Computed values

Within r2SCAN+rVV10, ClIMg (C2/m) is found to have an enthalpy of formation of -1.70 eV/atom.

TiMnRhGa (I-4m2) was studied in DFT-r2SCAN, where its enthalpy of formation equals -0.59 eV/atom.

Within DFT-r2SCAN, Au6Cu5Sc (Cmmm) is found to have an enthalpy of formation of -0.19 eV/atom.

SrMgGa3 (Cmcm) was studied in DFT-r2SCAN, where its enthalpy of formation equals -0.40 eV/atom.

Within r2SCAN+U, Ba2O6WY (P42/m) is found to have an enthalpy of formation of -3.16 eV/atom.

Y4SnSeS2 (P2/m) was studied in DFT-r2SCAN, where its enthalpy of formation equals -1.84 eV/atom.

AlCoCuO4 (P4122) was studied in r2SCAN+U, where its enthalpy of formation equals -1.83 eV/atom.

Within r2SCAN+rVV10, GaPoBr (Pnnm) is found to have an enthalpy of formation of -0.58 eV/atom.

Within DFT-r2SCAN, IrMgSrZn (R3m) is found to have an enthalpy of formation of -0.29 eV/atom.

Ba2Mg6PdZn (Fm-3m) was studied in DFT-r2SCAN, where its enthalpy of formation equals -0.19 eV/atom.

P2Rb3S8Sm (P21) was studied in r2SCAN+rVV10, where its enthalpy of formation equals -1.28 eV/atom.

CoO5RaSr2 (I4/mcm) was studied in r2SCAN+U, where its enthalpy of formation equals -2.41 eV/atom.